| Compound | Case | Method | Remark | Result |
|---|---|---|---|---|
| hcp Ru(0001) / C40 TaSi2(0001) junction | stacking listed from the bottom, 3:1 coincidence supercell, up to 1% strain, close-packed rows aligned | LAK + Landauer transport | the same calculation in r2SCAN missed its lab check on sharp joins of pure metals; an idealized interface | RA 3.40 fΩ m²; average electron reflection coefficient, incident from the bottom Ru 88.5 %; mean backscattering probability for electrons from the upper TaSi$_{2}$ 42.6 %; conductance per area from the Landauer formula 0.1928 ×10¹⁵ S/m² |
| bcc-W(110)/fcc-Cu(111) interface at an interfacial Cl coverage of 7 atoms nm⁻² | stack order bottom → top, 14:18 coincidence-lattice match, strained by at most 1.3%, twist angle 6° between consecutive crystals' close-packed rows | PBEsol + Landauer transport | the same calculation in r2SCAN missed its lab check on sharp joins of pure metals; an idealized interface | RA 2.64 fΩ m²; average electron reflection coefficient, incident from the bottom W 69.0 %; average reflection probability R for electrons incident from the upper Cu side 75.5 %; conductance per area from the Landauer formula 0.2737 ×10¹⁵ S/m² |
| the Σ21 (541)[-111] symmetric tilt grain boundary in rock-salt TiN | - | PBEsol + Landauer transport | the same calculation in r2SCAN missed its lab check on pure metals' clean boundaries | RA 0.788 fΩ m²; average reflection probability R 49.9 %; conductance per area from the Landauer formula 0.6340 ×10¹⁵ S/m² |
| the Σ41 (540)[001] symmetric tilt grain boundary in fcc Al | - | PBEsol + Landauer transport | the same calculation in r2SCAN missed its lab check | RA 0.255 fΩ m²; average reflection probability R 27.1 %; conductance per area from the Landauer formula 1.063 ×10¹⁵ S/m² |
| the hcp Ti(0001) / C11b MoSi2(110) junction | listed from the bottom up, matched at 7:3 surface cells, strained by up to 0.5%, each crystal's close-packed rows turned from the last one's by 19° | r²SCAN + Landauer transport | this method missed its lab check on sharp joins of pure metals; an idealized interface; may not be converged; sensitive to the cell, as the crystal has few channels | RA 10.2 fΩ m²; average electron reflection coefficient, incident from the bottom Ti 90.3 %; mean backscattering probability for electrons from the upper MoSi$_{2}$ 42.4 %; conductance per area from the Landauer formula 0.06493 ×10¹⁵ S/m² |
| the Os2Al3-type Ru2Al3(110) / 8 F atoms per nm² / Os2Al3-type Ru2Al3(110) junction | listed from the bottom up, close-packed rows parallel | r²SCAN + Landauer transport | this method missed its lab check on sharp joins of pure metals; an idealized interface; a lower structure may exist | RA 5.22 fΩ m²; average reflection probability R 72.8 %; conductance per area from the Landauer formula 0.1396 ×10¹⁵ S/m² |
| the asymmetric 61.9° grain boundary (1 -5 5)/(-7 -1 1) (Σ17) in A15 Mo3Al | - | PBEsol + Landauer transport | the same calculation in r2SCAN missed its lab check on pure metals' clean boundaries; may depend on the cell's size; may not be converged | RA 2.85 fΩ m²; mean electron reflectivity seen from the (1 $\bar{5}$ 5) grain 57.3 %; mean electron reflectivity seen from the ($\bar{7}$ $\bar{1}$ 1) grain 61.9 %; conductance per area from the Landauer formula 0.2089 ×10¹⁵ S/m² |
| D023 Al3Zr(114) / 7.7 F atoms per nm² / D023 Al3Zr(114) junction | stack given from the bottom upwards, close-packed rows parallel, two leads in alignment | PBEsol + Landauer transport | the same calculation in r2SCAN missed its lab check on sharp joins of pure metals; an idealized interface | RA 2.84 fΩ m²; average reflection probability R 52.3 %; conductance per area from the Landauer formula 0.1845 ×10¹⁵ S/m² |
| hcp Ru(0001) / Mo-terminated A15 Mo3Al(001) junction | stack order bottom → top, 15:4 coincidence-lattice match, strained by at most 1.7%, twist angle 14° between consecutive crystals' close-packed rows | PBEsol + Landauer transport | the same calculation in r2SCAN missed its lab check on sharp joins of pure metals; an idealized interface; a lower structure may exist | RA 1.76 fΩ m²; average electron reflection coefficient, incident from the bottom Ru 79.9 %; mean backscattering probability for electrons from the upper Mo$_{3}$Al 37.8 %; conductance per area from the Landauer formula 0.3351 ×10¹⁵ S/m² |
| the hcp Ru(0001) / 4 atomic planes of bcc Ta(110) / CsCl-type NiAl(110) junction | listed from the bottom up, matched at 15:12:8 surface cells, strained by up to 2.5%, each crystal's close-packed rows turned from the last one's by 4° then 4° | PBEsol + Landauer transport | the same calculation in r2SCAN missed its lab check on sharp joins of pure metals; an idealized interface | RA 1.97 fΩ m²; average electron reflection coefficient, incident from the bottom Ru 78.6 %; mean backscattering probability for electrons from the upper NiAl 64.7 %; conductance per area from the Landauer formula 0.3644 ×10¹⁵ S/m² |
| hcp Ru(0001) (bottom) / RhAl(110) in the CsCl structure (top) | stacking listed from the bottom, 15:8 coincidence supercell, up to 1.9% strain, close-packed rows aligned | LAK + Landauer transport | the same calculation in r2SCAN missed its lab check on sharp joins of pure metals; an idealized interface | RA 3.24 fΩ m²; average electron reflection coefficient, incident from the bottom Ru 87.4 %; mean backscattering probability for electrons from the upper RhAl 49.0 %; conductance per area from the Landauer formula 0.2103 ×10¹⁵ S/m² |
| stack of hcp ruthenium (0001) topped by bcc molybdenum (110) | energetically best of 3 small realizations, bottom/top, coincidence cell of 15:14 surface cells, strained by ≤ 1.4%, close-packed directions 11° apart, ≈50% of atoms swapped at random between the two planes in contact | PBEsol + Landauer transport | the same calculation in r2SCAN missed its lab check on sharp joins of pure metals; the mixing is imposed, and needn't be stable | RA 0.879 fΩ m²; average electron reflection coefficient, incident from the bottom Ru 62.0 %; average reflection probability R for electrons incident from the upper Mo side 48.5 %; conductance per area from the Landauer formula 0.6286 ×10¹⁵ S/m² |
| metal-to-metal interface of fcc Ir(111) with an interfacial O dose of 6.9 × 10¹⁴ at/cm² | stack given from the bottom upwards, close-packed rows parallel, two leads in alignment | r²SCAN + Landauer transport | this method missed its lab check on sharp joins of pure metals; an idealized interface | RA 0.347 fΩ m²; average reflection probability R 39.7 %; conductance per area from the Landauer formula 1.143 ×10¹⁵ S/m² |
| Σ25 (710)[001] symmetric tilt grain boundary in bcc W | - | PBEsol+SOC + Landauer transport | the same calculation in r2SCAN missed its lab check | RA 0.802 fΩ m²; average reflection probability R 39.5 %; conductance per area from the Landauer formula 0.4925 ×10¹⁵ S/m² |
| Σ33 (441)[1-10] symmetric tilt grain boundary in fcc Cu | - | r²SCAN + Landauer transport | this method missed its lab check; a lower structure may exist; may depend on the cell's size | RA 0.216 fΩ m²; average reflection probability R 20.1 %; conductance per area from the Landauer formula 0.9302 ×10¹⁵ S/m² |
| the bcc W(110) / 7 atomic planes of N-terminated rock-salt TiN(111) / hcp Ru(0001) junction | listed from the bottom up, matched at 10:9:12 surface cells, strained by up to 3.1%, each crystal's close-packed rows turned from the last one's by 0° then 29° | LAK + Landauer transport | the same calculation in r2SCAN missed its lab check on sharp joins of pure metals; an idealized interface | RA 2.70 fΩ m²; average electron reflection coefficient, incident from the bottom W 60.2 %; average reflection probability R for electrons incident from the upper Ru side 84.4 %; conductance per area from the Landauer formula 0.2680 ×10¹⁵ S/m² |